Relaxed structures from a DFT study of Ir(PF3)4 adsorbed on Ir(111) precovered with 5.0 P per nm²

They can include metastable forms and reference structures, such as a clean host or a free molecule. Learned potentials proposed many of the starting structures, and made any amorphous part.

A slab (F12Ir151P12), relaxed in rev-vdW-DF2 with the first 100 atoms held:
175
Lattice="13.643 0 0 -6.8215 11.8152 0 0 0 32.5" pbc="T T F"
Ir 1.364 0.788 6
Ir 4.093 0.788 6
Ir 6.821 0.788 6
Ir 9.55 0.788 6
Ir 12.279 0.788 6
Ir 0 3.151 6
Ir 2.729 3.151 6
Ir 5.457 3.151 6
Ir 8.186 3.151 6
Ir 10.914 3.151 6
Ir -1.364 5.514 6
Ir 1.364 5.514 6
Ir 4.093 5.514 6
Ir 6.822 5.514 6
Ir 9.55 5.514 6
Ir -2.729 7.877 6
Ir 0 7.877 6
Ir 2.729 7.877 6
Ir 5.457 7.877 6
Ir 8.186 7.877 6
Ir -4.093 10.24 6
Ir -1.364 10.24 6
Ir 1.364 10.24 6
Ir 4.093 10.24 6
Ir 6.822 10.24 6
Ir 0 0 8.228
Ir 2.729 0 8.228
Ir 5.457 0 8.228
Ir 8.186 0 8.228
Ir 10.914 0 8.228
Ir -1.364 2.363 8.228
Ir 1.364 2.363 8.228
Ir 4.093 2.363 8.228
Ir 6.822 2.363 8.228
Ir 9.55 2.363 8.228
Ir -2.729 4.726 8.228
Ir 0 4.726 8.228
Ir 2.729 4.726 8.228
Ir 5.457 4.726 8.228
Ir 8.186 4.726 8.228
Ir -4.093 7.089 8.228
Ir -1.364 7.089 8.228
Ir 1.364 7.089 8.228
Ir 4.093 7.089 8.228
Ir 6.821 7.089 8.228
Ir -5.457 9.452 8.228
Ir -2.729 9.452 8.228
Ir 0 9.452 8.228
Ir 2.729 9.452 8.228
Ir 5.457 9.452 8.228
Ir 0 1.575 10.456
Ir 2.729 1.575 10.456
Ir 5.457 1.575 10.456
Ir 8.186 1.575 10.456
Ir 10.914 1.575 10.456
Ir -1.364 3.938 10.456
Ir 1.364 3.938 10.456
Ir 4.093 3.938 10.456
Ir 6.822 3.938 10.456
Ir 9.55 3.938 10.456
Ir -2.729 6.301 10.456
Ir 0 6.301 10.456
Ir 2.729 6.301 10.456
Ir 5.457 6.301 10.456
Ir 8.186 6.301 10.456
Ir -4.093 8.665 10.456
Ir -1.364 8.665 10.456
Ir 1.364 8.665 10.456
Ir 4.093 8.665 10.456
Ir 6.821 8.665 10.456
Ir -5.457 11.027 10.456
Ir -2.729 11.027 10.456
Ir 0 11.027 10.456
Ir 2.729 11.027 10.456
Ir 5.457 11.027 10.456
Ir 1.364 0.788 12.684
Ir 4.093 0.788 12.684
Ir 6.821 0.788 12.684
Ir 9.55 0.788 12.684
Ir 12.279 0.788 12.684
Ir 0 3.151 12.684
Ir 2.729 3.151 12.684
Ir 5.457 3.151 12.684
Ir 8.186 3.151 12.684
Ir 10.914 3.151 12.684
Ir -1.364 5.514 12.684
Ir 1.364 5.514 12.684
Ir 4.093 5.514 12.684
Ir 6.822 5.514 12.684
Ir 9.55 5.514 12.684
Ir -2.729 7.877 12.684
Ir 0 7.877 12.684
Ir 2.729 7.877 12.684
Ir 5.457 7.877 12.684
Ir 8.186 7.877 12.684
Ir -4.093 10.24 12.684
Ir -1.364 10.24 12.684
Ir 1.364 10.24 12.684
Ir 4.093 10.24 12.684
Ir 6.822 10.24 12.684
Ir 2.741 0.01 14.891
Ir 5.453 0.003 14.915
Ir 10.9 0.002 14.875
Ir -1.364 2.368 14.916
Ir 1.353 2.37 14.896
Ir 4.099 2.363 14.924
Ir 6.825 2.373 14.883
Ir 9.551 2.367 14.894
Ir 0.002 4.72 14.91
Ir 2.745 4.736 14.885
Ir 5.455 4.726 14.897
Ir 8.187 4.727 14.919
Ir 10.901 4.723 14.885
Ir -1.364 7.095 14.898
Ir 1.368 7.095 14.918
Ir 4.088 7.087 14.914
Ir 6.83 7.078 14.882
Ir 9.547 7.093 14.889
Ir -2.721 9.439 14.885
Ir 2.726 9.447 14.913
Ir -0.004 9.457 14.898
Ir 5.463 9.453 14.913
Ir 8.179 9.45 14.918
Ir 1.378 11.81 14.891
Ir 6.824 11.798 14.891
Ir 2.756 11.048 17.05
Ir 8.119 1.544 17.146
Ir -0.002 1.577 17.14
Ir 1.386 3.936 17.149
Ir 4.034 3.944 17.148
Ir 6.845 3.911 17.138
Ir 9.559 3.967 17.134
Ir -0.032 6.301 17.075
Ir 8.159 6.298 17.133
Ir 5.486 6.354 17.145
Ir -1.392 8.658 17.121
Ir -5.463 11.025 17.138
Ir -2.774 11.024 17.144
Ir 10.947 1.524 17.159
Ir 2.725 1.572 17.157
Ir 5.472 1.56 17.165
Ir -1.365 3.957 17.163
Ir -2.665 6.259 17.151
Ir 2.684 6.273 17.168
Ir -4.074 8.711 17.153
Ir 4.089 8.675 17.168
Ir 6.799 8.658 17.151
Ir 5.433 11.046 17.16
Ir 0.023 11.06 17.153
Ir 1.345 8.672 17.294
P 9.535 2.35 18.787
P 0.005 3.129 18.838
P 5.463 4.732 18.789
P -4.073 7.078 18.79
P 6.837 10.248 18.833
P 4.083 0.783 18.852
P 2.805 7.831 18.866
P -0.18 9.54 18.862
F 2.5 11.107 20.294
F 0.435 5.713 20.466
F 2.631 4.715 20.552
F 4.725 10.506 20.949
P 1.807 5.868 21.181
P 3.246 10.126 21.242
F 5.984 7.47 21.298
Ir 2.674 7.943 21.313
P 4.669 7.289 22.137
F 0.334 9.951 22.519
F 1.45 5.2 22.552
F 4.844 5.782 22.554
F -0.359 7.652 22.564
P 0.955 8.512 22.631
F 3.061 10.901 22.591
F 5.177 7.969 23.466
F 1.137 8.491 24.197

A slab (F12Ir151P12), relaxed in rev-vdW-DF2 with the first 100 atoms held:
175
Lattice="13.643 0 0 -6.8215 11.8152 0 0 0 32.5" pbc="T T F"
Ir 1.364 0.788 6
Ir 4.093 0.788 6
Ir 6.821 0.788 6
Ir 9.55 0.788 6
Ir 12.279 0.788 6
Ir 0 3.151 6
Ir 2.729 3.151 6
Ir 5.457 3.151 6
Ir 8.186 3.151 6
Ir 10.914 3.151 6
Ir -1.364 5.514 6
Ir 1.364 5.514 6
Ir 4.093 5.514 6
Ir 6.822 5.514 6
Ir 9.55 5.514 6
Ir -2.729 7.877 6
Ir 0 7.877 6
Ir 2.729 7.877 6
Ir 5.457 7.877 6
Ir 8.186 7.877 6
Ir -4.093 10.24 6
Ir -1.364 10.24 6
Ir 1.364 10.24 6
Ir 4.093 10.24 6
Ir 6.822 10.24 6
Ir 0 0 8.228
Ir 2.729 0 8.228
Ir 5.457 0 8.228
Ir 8.186 0 8.228
Ir 10.914 0 8.228
Ir -1.364 2.363 8.228
Ir 1.364 2.363 8.228
Ir 4.093 2.363 8.228
Ir 6.822 2.363 8.228
Ir 9.55 2.363 8.228
Ir -2.729 4.726 8.228
Ir 0 4.726 8.228
Ir 2.729 4.726 8.228
Ir 5.457 4.726 8.228
Ir 8.186 4.726 8.228
Ir -4.093 7.089 8.228
Ir -1.364 7.089 8.228
Ir 1.364 7.089 8.228
Ir 4.093 7.089 8.228
Ir 6.821 7.089 8.228
Ir -5.457 9.452 8.228
Ir -2.729 9.452 8.228
Ir 0 9.452 8.228
Ir 2.729 9.452 8.228
Ir 5.457 9.452 8.228
Ir 0 1.575 10.456
Ir 2.729 1.575 10.456
Ir 5.457 1.575 10.456
Ir 8.186 1.575 10.456
Ir 10.914 1.575 10.456
Ir -1.364 3.938 10.456
Ir 1.364 3.938 10.456
Ir 4.093 3.938 10.456
Ir 6.822 3.938 10.456
Ir 9.55 3.938 10.456
Ir -2.729 6.301 10.456
Ir 0 6.301 10.456
Ir 2.729 6.301 10.456
Ir 5.457 6.301 10.456
Ir 8.186 6.301 10.456
Ir -4.093 8.665 10.456
Ir -1.364 8.665 10.456
Ir 1.364 8.665 10.456
Ir 4.093 8.665 10.456
Ir 6.821 8.665 10.456
Ir -5.457 11.027 10.456
Ir -2.729 11.027 10.456
Ir 0 11.027 10.456
Ir 2.729 11.027 10.456
Ir 5.457 11.027 10.456
Ir 1.364 0.788 12.684
Ir 4.093 0.788 12.684
Ir 6.821 0.788 12.684
Ir 9.55 0.788 12.684
Ir 12.279 0.788 12.684
Ir 0 3.151 12.684
Ir 2.729 3.151 12.684
Ir 5.457 3.151 12.684
Ir 8.186 3.151 12.684
Ir 10.914 3.151 12.684
Ir -1.364 5.514 12.684
Ir 1.364 5.514 12.684
Ir 4.093 5.514 12.684
Ir 6.822 5.514 12.684
Ir 9.55 5.514 12.684
Ir -2.729 7.877 12.684
Ir 0 7.877 12.684
Ir 2.729 7.877 12.684
Ir 5.457 7.877 12.684
Ir 8.186 7.877 12.684
Ir -4.093 10.24 12.684
Ir -1.364 10.24 12.684
Ir 1.364 10.24 12.684
Ir 4.093 10.24 12.684
Ir 6.822 10.24 12.684
Ir 2.737 0.011 14.892
Ir 5.453 0.002 14.916
Ir 8.196 0 14.902
Ir 10.901 0.011 14.885
Ir 1.35 2.37 14.895
Ir 4.1 2.361 14.923
Ir 6.829 2.369 14.892
Ir 9.548 2.366 14.898
Ir 12.272 2.363 14.93
Ir -0.002 4.719 14.91
Ir 2.748 4.72 14.861
Ir 5.458 4.722 14.897
Ir 8.196 4.722 14.934
Ir 10.889 4.718 14.899
Ir -1.365 7.093 14.898
Ir 1.368 7.094 14.917
Ir 4.089 7.086 14.907
Ir 6.835 7.075 14.876
Ir 9.546 7.091 14.887
Ir -2.718 9.441 14.879
Ir -0.005 9.459 14.89
Ir 2.727 9.451 14.918
Ir 5.473 9.459 14.889
Ir 8.177 9.454 14.913
Ir 6.823 11.804 14.895
Ir 1.393 3.947 17.139
Ir 4.032 3.948 17.144
Ir 6.835 3.917 17.146
Ir -2.664 6.266 17.145
Ir -0.03 6.303 17.076
Ir 2.687 6.281 17.141
Ir 8.154 6.304 17.131
Ir 5.483 6.362 17.134
Ir -4.075 8.731 17.13
Ir -1.389 8.656 17.12
Ir 4.079 8.669 17.146
Ir 6.795 8.656 17.14
Ir -5.472 11.029 17.149
Ir -2.772 11.026 17.139
Ir 2.753 11.041 17.057
Ir 5.434 11.04 17.148
Ir 8.12 1.545 17.167
Ir 10.937 1.527 17.182
Ir 0.002 1.589 17.152
Ir 2.72 1.576 17.155
Ir 5.467 1.557 17.163
Ir -1.362 3.961 17.165
Ir 9.557 3.95 17.17
Ir 0.022 11.049 17.162
Ir 1.371 8.656 17.289
P 4.067 0.78 18.846
P 9.523 2.316 18.823
P 0.032 3.175 18.843
P 5.441 4.765 18.784
P -4.072 7.129 18.762
P 6.809 10.224 18.833
P 2.855 7.783 18.881
P -0.152 9.508 18.856
F 3.809 10.973 20.317
F 12.448 0.689 20.611
F -2.452 4.949 20.558
F 6.853 0.234 20.689
F 6.251 2.538 20.716
P 10.993 0.445 21.137
F 8.916 5.364 21.151
P 7.341 1.584 21.316
Ir 9.521 2.133 21.321
P 10.051 4.309 21.418
F 4.556 11.551 22.497
F 6.696 1.399 22.749
F 10.509 4.845 22.833
P 9.604 1.994 23.566
F 9.174 0.654 24.251
F 10.983 2.204 24.276
F 8.737 2.992 24.404

A slab (F12Ir151P12), relaxed in rev-vdW-DF2 with the first 100 atoms held:
175
Lattice="13.643 0 0 -6.8215 11.8152 0 0 0 32.5" pbc="T T F"
Ir 1.364 0.788 6
Ir 4.093 0.788 6
Ir 6.821 0.788 6
Ir 9.55 0.788 6
Ir 12.279 0.788 6
Ir 0 3.151 6
Ir 2.729 3.151 6
Ir 5.457 3.151 6
Ir 8.186 3.151 6
Ir 10.914 3.151 6
Ir -1.364 5.514 6
Ir 1.364 5.514 6
Ir 4.093 5.514 6
Ir 6.822 5.514 6
Ir 9.55 5.514 6
Ir -2.729 7.877 6
Ir 0 7.877 6
Ir 2.729 7.877 6
Ir 5.457 7.877 6
Ir 8.186 7.877 6
Ir -4.093 10.24 6
Ir -1.364 10.24 6
Ir 1.364 10.24 6
Ir 4.093 10.24 6
Ir 6.822 10.24 6
Ir 0 0 8.228
Ir 2.729 0 8.228
Ir 5.457 0 8.228
Ir 8.186 0 8.228
Ir 10.914 0 8.228
Ir -1.364 2.363 8.228
Ir 1.364 2.363 8.228
Ir 4.093 2.363 8.228
Ir 6.822 2.363 8.228
Ir 9.55 2.363 8.228
Ir -2.729 4.726 8.228
Ir 0 4.726 8.228
Ir 2.729 4.726 8.228
Ir 5.457 4.726 8.228
Ir 8.186 4.726 8.228
Ir -4.093 7.089 8.228
Ir -1.364 7.089 8.228
Ir 1.364 7.089 8.228
Ir 4.093 7.089 8.228
Ir 6.821 7.089 8.228
Ir -5.457 9.452 8.228
Ir -2.729 9.452 8.228
Ir 0 9.452 8.228
Ir 2.729 9.452 8.228
Ir 5.457 9.452 8.228
Ir 0 1.575 10.456
Ir 2.729 1.575 10.456
Ir 5.457 1.575 10.456
Ir 8.186 1.575 10.456
Ir 10.914 1.575 10.456
Ir -1.364 3.938 10.456
Ir 1.364 3.938 10.456
Ir 4.093 3.938 10.456
Ir 6.822 3.938 10.456
Ir 9.55 3.938 10.456
Ir -2.729 6.301 10.456
Ir 0 6.301 10.456
Ir 2.729 6.301 10.456
Ir 5.457 6.301 10.456
Ir 8.186 6.301 10.456
Ir -4.093 8.665 10.456
Ir -1.364 8.665 10.456
Ir 1.364 8.665 10.456
Ir 4.093 8.665 10.456
Ir 6.821 8.665 10.456
Ir -5.457 11.027 10.456
Ir -2.729 11.027 10.456
Ir 0 11.027 10.456
Ir 2.729 11.027 10.456
Ir 5.457 11.027 10.456
Ir 1.364 0.788 12.684
Ir 4.093 0.788 12.684
Ir 6.821 0.788 12.684
Ir 9.55 0.788 12.684
Ir 12.279 0.788 12.684
Ir 0 3.151 12.684
Ir 2.729 3.151 12.684
Ir 5.457 3.151 12.684
Ir 8.186 3.151 12.684
Ir 10.914 3.151 12.684
Ir -1.364 5.514 12.684
Ir 1.364 5.514 12.684
Ir 4.093 5.514 12.684
Ir 6.822 5.514 12.684
Ir 9.55 5.514 12.684
Ir -2.729 7.877 12.684
Ir 0 7.877 12.684
Ir 2.729 7.877 12.684
Ir 5.457 7.877 12.684
Ir 8.186 7.877 12.684
Ir -4.093 10.24 12.684
Ir -1.364 10.24 12.684
Ir 1.364 10.24 12.684
Ir 4.093 10.24 12.684
Ir 6.822 10.24 12.684
Ir 2.741 0.01 14.891
Ir 5.452 0.003 14.915
Ir 10.9 0.002 14.875
Ir -1.365 2.368 14.916
Ir 1.353 2.37 14.896
Ir 4.099 2.363 14.924
Ir 6.824 2.373 14.883
Ir 9.551 2.367 14.894
Ir 0.002 4.72 14.91
Ir 2.745 4.736 14.885
Ir 5.455 4.726 14.897
Ir 8.187 4.727 14.919
Ir 10.901 4.723 14.885
Ir -1.364 7.095 14.898
Ir 1.368 7.095 14.918
Ir 4.088 7.087 14.914
Ir 6.83 7.078 14.882
Ir 9.547 7.093 14.889
Ir -2.721 9.439 14.885
Ir 2.726 9.447 14.913
Ir -0.004 9.457 14.898
Ir 5.463 9.453 14.913
Ir 8.179 9.45 14.918
Ir 1.378 11.81 14.891
Ir 6.824 11.798 14.891
Ir 2.755 11.048 17.05
Ir 8.118 1.544 17.146
Ir -0.002 1.577 17.14
Ir 1.386 3.936 17.149
Ir 4.034 3.944 17.148
Ir 6.845 3.911 17.138
Ir 9.559 3.967 17.134
Ir -0.032 6.301 17.075
Ir 8.159 6.298 17.133
Ir 5.486 6.354 17.145
Ir -1.392 8.658 17.121
Ir -5.463 11.025 17.138
Ir -2.774 11.024 17.144
Ir 10.947 1.524 17.159
Ir 2.725 1.572 17.157
Ir 5.472 1.56 17.165
Ir -1.365 3.957 17.163
Ir -2.665 6.259 17.151
Ir 2.684 6.274 17.168
Ir -4.074 8.711 17.153
Ir 4.089 8.675 17.168
Ir 6.799 8.658 17.152
Ir 5.433 11.046 17.16
Ir 0.023 11.06 17.153
Ir 1.345 8.672 17.294
P 9.534 2.351 18.787
P 0.005 3.129 18.838
P 5.463 4.732 18.789
P -4.073 7.078 18.79
P 6.837 10.249 18.833
P 4.083 0.783 18.852
P 2.805 7.831 18.866
P -0.18 9.54 18.862
F 2.5 11.108 20.293
F 0.43 5.715 20.466
F 2.627 4.717 20.551
F 4.724 10.505 20.952
P 1.802 5.869 21.18
P 3.244 10.126 21.242
F 5.981 7.473 21.301
Ir 2.671 7.944 21.313
P 4.665 7.289 22.138
F 0.33 9.951 22.518
F 1.445 5.201 22.551
F 4.84 5.781 22.552
F -0.361 7.652 22.568
P 0.952 8.513 22.632
F 3.058 10.902 22.591
F 5.17 7.965 23.47
F 1.137 8.496 24.198

A slab (F12Ir151P12), relaxed in rev-vdW-DF2 with the first 100 atoms held:
175
Lattice="13.643 0 0 -6.8215 11.8152 0 0 0 32.5" pbc="T T F"
Ir 1.364 0.788 6
Ir 4.093 0.788 6
Ir 6.821 0.788 6
Ir 9.55 0.788 6
Ir 12.279 0.788 6
Ir 0 3.151 6
Ir 2.729 3.151 6
Ir 5.457 3.151 6
Ir 8.186 3.151 6
Ir 10.914 3.151 6
Ir -1.364 5.514 6
Ir 1.364 5.514 6
Ir 4.093 5.514 6
Ir 6.822 5.514 6
Ir 9.55 5.514 6
Ir -2.729 7.877 6
Ir 0 7.877 6
Ir 2.729 7.877 6
Ir 5.457 7.877 6
Ir 8.186 7.877 6
Ir -4.093 10.24 6
Ir -1.364 10.24 6
Ir 1.364 10.24 6
Ir 4.093 10.24 6
Ir 6.822 10.24 6
Ir 0 0 8.228
Ir 2.729 0 8.228
Ir 5.457 0 8.228
Ir 8.186 0 8.228
Ir 10.914 0 8.228
Ir -1.364 2.363 8.228
Ir 1.364 2.363 8.228
Ir 4.093 2.363 8.228
Ir 6.822 2.363 8.228
Ir 9.55 2.363 8.228
Ir -2.729 4.726 8.228
Ir 0 4.726 8.228
Ir 2.729 4.726 8.228
Ir 5.457 4.726 8.228
Ir 8.186 4.726 8.228
Ir -4.093 7.089 8.228
Ir -1.364 7.089 8.228
Ir 1.364 7.089 8.228
Ir 4.093 7.089 8.228
Ir 6.821 7.089 8.228
Ir -5.457 9.452 8.228
Ir -2.729 9.452 8.228
Ir 0 9.452 8.228
Ir 2.729 9.452 8.228
Ir 5.457 9.452 8.228
Ir 0 1.575 10.456
Ir 2.729 1.575 10.456
Ir 5.457 1.575 10.456
Ir 8.186 1.575 10.456
Ir 10.914 1.575 10.456
Ir -1.364 3.938 10.456
Ir 1.364 3.938 10.456
Ir 4.093 3.938 10.456
Ir 6.822 3.938 10.456
Ir 9.55 3.938 10.456
Ir -2.729 6.301 10.456
Ir 0 6.301 10.456
Ir 2.729 6.301 10.456
Ir 5.457 6.301 10.456
Ir 8.186 6.301 10.456
Ir -4.093 8.665 10.456
Ir -1.364 8.665 10.456
Ir 1.364 8.665 10.456
Ir 4.093 8.665 10.456
Ir 6.821 8.665 10.456
Ir -5.457 11.027 10.456
Ir -2.729 11.027 10.456
Ir 0 11.027 10.456
Ir 2.729 11.027 10.456
Ir 5.457 11.027 10.456
Ir 1.364 0.788 12.684
Ir 4.093 0.788 12.684
Ir 6.821 0.788 12.684
Ir 9.55 0.788 12.684
Ir 12.279 0.788 12.684
Ir 0 3.151 12.684
Ir 2.729 3.151 12.684
Ir 5.457 3.151 12.684
Ir 8.186 3.151 12.684
Ir 10.914 3.151 12.684
Ir -1.364 5.514 12.684
Ir 1.364 5.514 12.684
Ir 4.093 5.514 12.684
Ir 6.822 5.514 12.684
Ir 9.55 5.514 12.684
Ir -2.729 7.877 12.684
Ir 0 7.877 12.684
Ir 2.729 7.877 12.684
Ir 5.457 7.877 12.684
Ir 8.186 7.877 12.684
Ir -4.093 10.24 12.684
Ir -1.364 10.24 12.684
Ir 1.364 10.24 12.684
Ir 4.093 10.24 12.684
Ir 6.822 10.24 12.684
Ir 2.738 0.009 14.894
Ir 5.451 0.001 14.914
Ir 10.899 0.003 14.874
Ir -1.364 2.368 14.916
Ir 1.352 2.37 14.897
Ir 4.099 2.361 14.923
Ir 6.824 2.372 14.882
Ir 9.55 2.367 14.893
Ir 0.001 4.72 14.909
Ir 2.744 4.739 14.886
Ir 5.455 4.725 14.895
Ir 8.187 4.727 14.918
Ir 10.9 4.723 14.884
Ir -4.096 7.093 14.889
Ir -1.363 7.095 14.897
Ir 1.37 7.096 14.921
Ir 4.09 7.087 14.909
Ir 6.83 7.079 14.882
Ir -2.72 9.438 14.885
Ir 2.726 9.445 14.912
Ir 0.002 9.453 14.906
Ir 5.466 9.455 14.91
Ir 8.179 9.452 14.92
Ir 1.377 11.809 14.889
Ir 6.824 11.801 14.893
Ir 2.753 11.048 17.045
Ir 8.116 1.541 17.144
Ir -0.004 1.583 17.147
Ir 4.025 3.935 17.142
Ir 6.845 3.908 17.134
Ir 9.557 3.967 17.134
Ir -2.666 6.26 17.15
Ir -0.031 6.302 17.073
Ir 5.485 6.348 17.138
Ir 8.157 6.298 17.131
Ir -1.39 8.656 17.121
Ir -5.47 11.024 17.148
Ir -2.777 11.022 17.144
Ir 10.945 1.526 17.158
Ir 2.722 1.569 17.157
Ir 5.472 1.556 17.165
Ir 1.384 3.937 17.152
Ir -1.368 3.959 17.16
Ir 2.687 6.271 17.176
Ir -4.075 8.712 17.154
Ir 4.098 8.679 17.152
Ir 6.802 8.662 17.15
Ir 0.022 11.055 17.152
Ir 5.428 11.051 17.156
Ir 1.353 8.667 17.337
P 9.531 2.349 18.785
P 0 3.148 18.842
P 5.446 4.711 18.775
P -4.075 7.077 18.79
P 6.804 10.258 18.841
P 4.081 0.781 18.852
P 2.879 7.826 18.869
P -0.201 9.545 18.869
F 2.249 11.04 20.099
F 0.139 6.395 20.296
F 6.217 7.42 20.517
F 1.902 4.878 20.797
P 1.411 6.308 21.209
P 2.947 10.206 21.224
F 4.34 10.936 21.2
Ir 2.944 7.947 21.331
P 5.085 7.235 21.582
F 5.344 5.735 21.98
F 2.338 10.949 22.476
F 0.695 5.923 22.561
F 5.829 7.897 22.811
P 2.653 8.069 23.558
F 1.245 8.463 24.11
F 2.896 6.771 24.402
F 3.532 9.069 24.381
